Crystal, Space group, Functional, Effective density of valence states at 300 K [per cm³], Distance to the next valence band of its spin [eV], Distance to the valence top of the other spin [eV]
C6H4Cl2CoN2, Pnma, r²SCAN+rVV10, 8.4e+20, 0.00, 0.28
Na2CuSnSe4, I-4, r²SCAN+rVV10, 1.9e+19, 0.59, 0.40
CuNi2TeO6, P1, r²SCAN+U, 4.8e+20, 0.55, 0.44
Co3OF5, Amm2, r²SCAN+U, 6.1e+20, 0.05, 0.17
Tl2La2PaS6, C2/m, r²SCAN+rVV10, 7.1e+20, 1.75, 1.70
Li2MnTi2S6, C2/m, r2SCAN, 8.5e+19, 0.35, 0.69
MgNi2O4, I4_1/amd, r²SCAN+U, 3e+19, 0.24, 1.07
BaNiUS3, Cmcm, r2SCAN, 5e+19, 0.12, 0.46
UV2O6, P4_2/mnm, r²SCAN+U, 3.5e+20, 0.00, 1.77
NiPdF5, P-1, r²SCAN+U, 2.4e+20, 0.53, 0.13
KCoFe(PO4)2, P2_1/c, r²SCAN+U, 6.4e+20, 0.00, 0.31
Zn2Fe7O12, I4_1/amd, r²SCAN+U, 1.9e+20, 0.00, 1.57
TlBe2VF8, R-3, r²SCAN+U, 2.2e+21, 0.00, 0.91
Cu6Fe2SnS8, P-4m2, r2SCAN, 3.1e+19, 0.32, 0.14
Ra3Sc2AmO9, P-3m1, r2SCAN, 6.2e+19, 0.09, 0.31
KHg2UCl6, Fm-3m, r²SCAN+U, 9.3e+20, 0.00, 0.01